Calculated properties

Ga5Cu6Sc3 (Immm, No. 71) was studied in r²SCAN, where its R(450 nm) equals 46 %, its R(550 nm) equals 52 %, its R(633 nm) equals 60 % and its R(650 nm) equals 61 %.
Within r²SCAN, V11CrB8 (P2/m) is found to have an imaginary part of the interband dielectric function at 0.5 eV of 62, an imaginary part of the interband dielectric function at 0.75 eV of 57, an imaginary part of the interband dielectric function at 1 eV of 47, an imaginary part of the interband dielectric function at 1.25 eV of 34, an imaginary part of the interband dielectric function at 1.5 eV of 28 and an imaginary part of the interband dielectric function at 2 eV of 24.
Within r²SCAN+U, CrCaKF6 (P-31c, No. 163) is found to have a F-site Vzz of 7.46 ×10²¹ V/m² and a F-site field-gradient asymmetry parameter of 0.23.
AgCu3Ca4 (Pmm2, No. 25) was studied in r²SCAN (remark: metallic, and in good metals electrons carry most of the heat), where its bulk modulus divided by modulus of rigidity equals 2.08, its longitudinal speed of sound equals 4.09 km/s, its transverse acoustic velocity equals 2.21 km/s, its mean sound velocity vm equals 2.47 km/s, its Debye characteristic temperature equals 253 K and its theoretical minimum κL equals 0.56 W/(m K).
Within HSE, Bi2TmCs3Se6 (C2/m, No. 12) (remark: 4f levels left out) is found to have a calculated energy band gap of 2.34 eV.
Within r²SCAN+rVV10 shifted to the HSE06 gap, RbKMnSe2S (C2/m) is found to have a n(589 nm) at 18° from c of 2.69, a refractive index along the b axis at 589 nm of 2.02 and a refractive index for 589 nm light polarised at an angle of 49° to the a-axis of 3.36.
IrNi2YB (P4/mmm, No. 123) was studied in r²SCAN, where its stiffness matrix element C11 equals 291 GPa, its stiffness matrix element C12 equals 117 GPa, its stiffness matrix element C13 equals 95.7 GPa, its stiffness matrix element C33 equals 415 GPa, its stiffness matrix element C44 equals 30.7 GPa and its stiffness matrix element C66 equals 42.4 GPa.
Cu2SrSe2 (Pnma, No. 62) was studied in r²SCAN shifted to the HSE06 gap, where its na(589 nm) equals 3.23, its refractive index along the b axis at 589 nm equals 2.93 and its n (E ∥ c, λ = 589 nm) equals 3.34.